Calculated properties

compound  space group  case  theory  remark  surface energy [J m⁻²]  observed
Au4Cu(100) slab  I4/m, no. 87  t_film = 9.6 Å  EAM (force field)  -  1.73  Cu0.2Au0.8 (alloy): mean surface energy = 1.14 J/m² (1123 K)
AgTeI(100) slab  C2/m, no. 12  t_film = 10.9 Å  DFT (PBEsol)  -  0.15  -
rhombohedral barium bismuthate(11-20) slab  -  t_film = 12.4 Å  hybrid DFT (HSE06)  -  0.51  -
SrIrZn2(11-20) slab  R-3m, no. 166  t_film = 8.6 Å  DFT (r2SCAN)  -  1.08  -
Ti2NbPd(110) slab  P4/mmm, no. 123  t_film = 11.2 Å  DFT (r2SCAN)  -  2.12  -
RuAl2(001) slab  I4/mmm, no. 139  t_film = 4.2 Å  MACE-MPA-0 (machine-learned potential)  -  1.72  -
Cs4CrTe4(110) slab  I-42m, no. 121  t_film = 10.6 Å  DFT (PBEsol)  -  0.21  -
MgSc2B6(10-10) slab  P6/mmm, no. 191  t_film = 14.0 Å  mBEEF  doubtful: it includes the strain energy of another functional's geometry  2.86  -
CaMg2S3(010) slab  Immm, no. 71  t_film = 13.5 Å  SCAN+rVV10  doubtful: it includes the strain energy of another functional's geometry  0.55  -
SrLaAu3  Cmcm  (001) surface, 9.1 Å film  hybrid DFT (HSE06)  doubtful: it includes the strain energy of another functional's geometry  0.81  -
TaNb2As(110) slab  I-4, no. 82  t_film = 14.5 Å  DFT (r2SCAN)  -  1.82  -
cesium hexafluoroaurate (CsAuF6)  R-3, no. 148  (11-20) surface, t_film = 11.9 Å  WC  doubtful: it includes the strain energy of another functional's geometry  0.04  -
LaPdSn2(100) slab  Cmcm, no. 63  t_film = 11.2 Å  DFT (PBEsol)  -  1.06  -
Ta3Mo4Cr(110) slab  P4/mmm, no. 123  t_film = 8.9 Å  DFT (PBEsol)  -  2.93  -
lithium arsenide (Li3As)  P63/mmc, no. 194  (0001) surface, t_film = 7.8 Å  DFT (r2SCAN)  -  0.48  -
BaCu2In(10-10) slab  P63/mmc, no. 194  t_film = 7.8 Å  DFT (LDA)  doubtful: it includes the strain energy of another functional's geometry  0.98  -
YAgSSe  P21  (100) surface, 12.5 Å film  PET-MAD-S 1.6 (machine-learned potential)  -  0.57  -
Sr2SbSnP(010) slab  P21/m, no. 11  t_film = 13.2 Å  optB88-vdW  doubtful: it includes the strain energy of another functional's geometry  0.68  -
thorium nitride chloride (ThNCl)  P4/nmm, no. 129  (101) surface, t_film = 10.5 Å  hybrid DFT (HSE06)  doubtful: the cell's symmetry or starting geometry may have kept it from a lower structure  0.97  -
SrCuBiS3  P21/m  (010) surface, 3.9 Å film  vdW-DF2  doubtful: it includes the strain energy of another functional's geometry  0.48  -
MgAg2GeTe4(100) slab  I-42m, no. 121  t_film = 6.3 Å  SevenNet-l3i5 (machine-learned potential)  -  0.15  -
KInSbH(11-20) slab  R3m, no. 160  t_film = 9.1 Å  MS-PBEl  doubtful: it includes the strain energy of another functional's geometry  0.34  -
Pb2CdS2Se  P1  (010) surface, 8.4 Å film  r²SCAN+rVV10  -  0.40  -
Rh8Sn  I4/mmm  (001) surface, 5.8 Å film  DFT (r2SCAN)  -  2.29  -